Computed values

We ran r2SCAN+rVV10 on the reaction Ti-O + NH3 → Ti-NH2 + H-O of one molecule with one Ti-O bond in glassy TiSi$_{2}$O$_{6}$ (for one 1.82 Å Ti–O bond chosen for its low-energy transition state, attacked Ti coordinated by 4 O, leaving O by 2 Ti, Ti–O–Ti angle 131°) (remark: not checked against measurements; a learned potential made the glass; the search is unsure in glasses with a metal) and found that its E(pre-reaction complex) − E(empty glass) − E(free molecule) is -0.99 eV.
When the reaction Si-H + H2S → Si-SH + H2 of one molecule with one Si-H bond in amorphous SiC:H with a hydrogen content of 42 at.% (simulation cell Si$_{40}$C$_{44}$H$_{60}$) (at one 1.49 Å Si–H bond selected for a low transition-state energy, attacked Si coordinated by 1 H and 3 C, leaving H by 1 Si) is calculated with PBE0-D3(BJ) on r2SCAN+rVV10 geometries (remark: not checked against measurements; the glass is a bond-switching model), the E(pre-reaction complex) − E(empty glass) − E(free molecule) is -0.13 eV.
We ran r2SCAN on r2SCAN+rVV10 geometries on the reaction Al-O + NH3 → Al-NH2 + H-O of one molecule with one Al-O bond in glassy Al$_{3}$O$_{3}$N (for one 1.98 Å bond between the attacked Al (bound to 4 O, 1 N) and the leaving O (bound to 3 Al, at 89° and 138° to the bond), selected for a low-energy transition state) (remark: not checked against measurements; a learned potential made the glass; other bonds change too; the search is unsure in glasses with a metal) and found that its E(pre-reaction complex) − E(empty glass) − E(free molecule) is 0.70 eV.
When the reaction Si-H + H2 → Si-H + H2 of one molecule with one Si-H bond in amorphous hydrogenated silicon-rich nitride (SiN:H) with 13 atomic percent hydrogen (simulation cell Si$_{52}$N$_{56}$H$_{16}$) (typical bond, 1.46 Å, Si bonded to 1 H, 2 N, 1 Si, leaving H bonded to 1 Si) is calculated with r2SCAN on r2SCAN+rVV10 geometries (remark: not checked against measurements; the glass is a bond-switching model), the E(pre-reaction complex) − E(empty glass) − E(free molecule) is 0.16 eV.